Calculated properties

| Compound | Case | Method | Remark | Result |
|---|---|---|---|---|
| reaction Co(Me-amd)2* → Co(Me-amd)* + Me-amd* on Si-terminated CoSi2(111) precovered with 5.4 CH3 per nm² | 1.49 nm² cell, Me-amd: N,N'-dimethylacetamidinate | RPBE//rev-vdW-DF2 | the surface itself rearranges; an adsorbed state may be short-lived; the barrier may be far too high, as the path may not begin at the reactant's lowest pose; the barrier may be far too high, as the top wasn't joined to the reactant; no saddle, as the path falls straight to the products; the reactant is unbound in this method, so this means little | energy of the proposed path's top above the adsorbed reactant 0.14 eV |
| reaction Ru(EtCp)(dmpd)* → Ru(cyclo[C(CH2CH3)CCHCHCH])(dmpd)* + H* on Ru(10-15) | dmpd: 2,4-dimethylpentadienyl | RPBE//rev-vdW-DF2 | the barrier may be far too high, as the path may not begin at the reactant's lowest pose; no saddle, as the path falls straight to the products | energy of the proposed path's top above the adsorbed reactant 0.70 eV; energy of the proposed path's top relative to the gas-phase reactant -0.84 eV |
| reaction Pt(CH3)3(Cp)* → Pt(cyclo[CCHCHCHCH])(CH3)3* + H* on Si-terminated PtSi(011) (axes b < a < c) precovered with 15.8 Si per nm² | A = 1.58 nm² | r²SCAN+rVV10//rev-vdW-DF2 | the same calculation in rev-vdW-DF2 missed its lab check on clean surfaces' barriers; the search may have missed a lower arrangement of the layer; the barrier may be far too high, as the top wasn't joined to the reactant; no saddle, as the path falls straight to the products | energy of the proposed path's top above the adsorbed reactant 0.76 eV; energy of the proposed path's top relative to the gas-phase reactant 0.08 eV |
| reaction Ni(CH2CHCH2)2* → Ni(CH2CHCH2)* + CH2CHCH2* on Ni-terminated δ-Ni2Si(100) (axes b < a < c) precovered with 22.9 Ni per nm² | A = 1.05 nm² | RPBE//rev-vdW-DF2 | close to its periodic image, so may depend on the cell's size; an adsorbed state may be short-lived; no saddle, as the path falls straight to the products | energy of the proposed path's top above the adsorbed reactant 0.17 eV |
| reaction Cu(acac)* → Cu* + acac* on Al/Cu-terminated θ-CuAl2(101) | acac: acetylacetonate | rev-vdW-DF2 | this method missed its lab check; the surface itself rearranges; no saddle, as the path falls straight to the products; the top lies below the separated reactants or products | energy of the proposed path's top above the adsorbed reactant -0.08 eV |
| reaction Hf(CH3NCH2)(N(CH3)2)2(Cp)* → Hf(N(CH3)2)2(Cp)* + CH3NCH2* on Si-terminated HfSi(210) (axes b < c < a) | - | optB88-vdW//rev-vdW-DF2 | the same calculation in rev-vdW-DF2 missed its lab check; no saddle was found on the path | energy of the proposed path's top above the adsorbed reactant 0.29 eV |
| Cl transfer to the surface (SiCl₄* → SiCl₃* + Cl*) on the Si-terminated Mo₃Si(110) slab with a preadsorbed F layer of 14.8 atoms nm⁻² | A = 1.35 nm² | RPBE//rev-vdW-DF2 | the surface itself rearranges; the layer has a lower arrangement that the search missed; the barrier may be too high, as the path starts above the reactants' lowest state; the layer rearranges into a higher form than its reference, and a lower one may exist; may include a further rebuilding of the surface; no saddle was found on the path; the reactant is unbound in this method, so this means little | energy of the proposed path's top above the adsorbed reactant 3.51 eV |
| Si₂H₆(ad) → SiH₃SiH₂(ad) + H(ad) on Co/Si-terminated CoSi(100) precovered with CO at 3.4 × 10¹⁴ cm⁻² | A = 1.17 nm² | r²SCAN+rVV10//rev-vdW-DF2 | the same calculation in rev-vdW-DF2 missed its lab check on clean surfaces' barriers; it may split as it lands; no saddle was found on the path; the slab's lower magnetic state isn't used; the top lies below the separated reactants or products | energy of the proposed path's top above the adsorbed reactant -0.10 eV |